Computed values

YCd2SbO6 (space group R3, rhombohedral) by r²SCAN → a-axis lattice constant 5.601 Å, lattice constant c 14.56 Å
K2NiF4-type Ca2SiO4 by HSE06 → a-axis lattice constant 3.569 Å, lattice constant c 11.65 Å, density 3.854 g/cm³, mean NN distance 1.943 Å, average distance between Si and its 6 nearest neighbours 1.791 Å; vs measured: a = 3.564, c = 11.66 Å (α_HP); Ca2SiO4 (phase not stated): density 3.27 g/cm³ (monoclinic)
PtAg3 (space group Pm-3m, cubic), substitutional Lu on the Pt site, 1 in every 8 substituted by r²SCAN → a-axis lattice constant 4.078 Å, avg. dopant–NN distance (12 neighbors) 2.936 Å, ΔV_atom/V_atom 1.768 %
hexagonal GeSb4Te7, substitutional Zn on the Ge site, 1 in every 4 substituted by r²SCAN+rVV10 → a-axis lattice constant 4.264 Å, lattice constant c 24.05 Å, avg. dopant–NN distance (6 neighbors) 2.905 Å, ΔV_atom/V_atom -0.489 %
YZn2Ga2 (space group P4/nmm, tetragonal) by r²SCAN → a-axis lattice constant 4.086 Å, lattice constant c 10.72 Å, density 6.662 g/cm³, mean NN distance 2.590 Å, shortest interatomic distance d_min 2.386 Å
HfSnO4 (space group I-4m2, tetragonal), substitutional Nb on the Hf site, 1 in every 5 substituted by r²SCAN → a-axis lattice constant 3.960 Å, lattice constant c 10.63 Å, avg. dopant–NN distance (6 neighbors) 2.016 Å, ΔV_atom/V_atom 0.484 %
RhIn2S4 (space group Imma, orthorhombic) by r²SCAN → a-axis lattice constant 7.456 Å, unit cell dimension b 7.724 Å, lattice constant c 10.35 Å
YHf2N3 (space group Immm, orthorhombic) by r²SCAN → a-axis lattice constant 3.260 Å, unit cell dimension b 4.650 Å, lattice constant c 9.837 Å
Zr3AlC2 MAX phase, substitutional Cd on the Zr site (6-fold site), 1 in every 18 substituted by r²SCAN → a-axis lattice constant 3.345 Å, lattice constant c 19.96 Å, avg. dopant–NN distance (6 neighbors) 2.521 Å, ΔV_atom/V_atom 0.723 %
Al2Te5 (space group C2/m), In substituting for Al, 1 in 10 by r²SCAN+D3(BJ) → a-axis lattice constant 13.72 Å, unit cell dimension b 4.178 Å, lattice constant c 9.969 Å, avg. dopant–NN distance (4 neighbors) 2.819 Å, ΔV_atom/V_atom 0.806 %
monoclinic LaVO4, substitutional P on the O site (site 2 of 4), 1 in every 16 substituted by HSE06 → a-axis lattice constant 6.886 Å, unit cell dimension b 7.587 Å, lattice constant c 8.366 Å, mean nearest-neighbor distance dNN of the dopant site 1.715 Å, ΔV_atom/V_atom 6.201 %
LuAuIn (space group P-62m) by r²SCAN → a-axis lattice constant 7.734 Å, lattice constant c 3.772 Å, density 12.41 g/cm³, mean NN distance 2.891 Å, shortest interatomic distance d_min 2.805 Å; vs measured: a = 7.635, c = 3.82 Å (Fe2P type, X-ray powder diffraction)
Ge5Si4C (space group Imm2), Ga substituting for Si (site 1 of 4), 1 in 20 by r²SCAN → a-axis lattice constant 3.762 Å, unit cell dimension b 3.800 Å, lattice constant c 26.96 Å, avg. dopant–NN distance (4 neighbors) 2.344 Å, ΔV_atom/V_atom 0.436 %
MgZr2N3 (space group Pnma, orthorhombic) by r²SCAN → a-axis lattice constant 6.403 Å, unit cell dimension b 4.520 Å, lattice constant c 9.594 Å, density 5.951 g/cm³, mean NN distance 2.239 Å, shortest interatomic distance d_min 2.230 Å
LiCO2 (space group P21/c), N substituting for C, 1 in 8 by PBEsol → a-axis lattice constant 3.695 Å, unit cell dimension b 4.965 Å, lattice constant c 9.789 Å, avg. dopant–NN distance (2 neighbors) 1.289 Å, ΔV_atom/V_atom -2.779 %
InSbCl6 (space group P312, trigonal) by r²SCAN+D3(BJ) → a-axis lattice constant 6.601 Å, lattice constant c 6.031 Å
HfTaSe2Te2 (space group P2/m, monoclinic) by r²SCAN+D3(BJ) → a-axis lattice constant 6.428 Å, unit cell dimension b 3.696 Å, lattice constant c 6.612 Å, density 8.176 g/cm³, mean NN distance 2.683 Å, angle between the a and c axes of the conventional cell 92.91 deg
HfFePtAl (space group F-43m, cubic) by r²SCAN → a-axis lattice constant 6.238 Å
Hf4SiP (space group P4/mcc, tetragonal), substitutional Zr on the Hf site, 1 in every 16 substituted by r²SCAN → a-axis lattice constant 6.449 Å, lattice constant c 5.225 Å, avg. dopant–NN distance (15 neighbors) 3.146 Å, ΔV_atom/V_atom 0.295 %
PbO (space group P212121, orthorhombic) by r²SCAN → a-axis lattice constant 5.276 Å, unit cell dimension b 5.540 Å, lattice constant c 10.84 Å
ZrTiSe4 (space group P2/m, monoclinic), substitutional Al on the Ti site, 1 in every 4 substituted by r²SCAN+D3(BJ) → a-axis lattice constant 6.018 Å, unit cell dimension b 3.683 Å, lattice constant c 6.371 Å, avg. dopant–NN distance (6 neighbors) 2.576 Å, ΔV_atom/V_atom -0.601 %
In5NAs3Sb (space group R3m, rhombohedral) by r²SCAN → a-axis lattice constant 4.222 Å, lattice constant c 52.42 Å, density 5.754 g/cm³, mean NN distance 2.519 Å, shortest interatomic distance d_min 2.159 Å
GaAl3As2Sb2 (space group P-4m2, tetragonal) by r²SCAN → a-axis lattice constant 4.192 Å, lattice constant c 11.78 Å
Ga3AlAs4 (space group P3m1), N substituting for As (site 6 of 8), 1 in 24 by r²SCAN → a-axis lattice constant 3.963 Å, lattice constant c 26.07 Å, avg. dopant–NN distance (4 neighbors) 2.048 Å, ΔV_atom/V_atom -2.697 %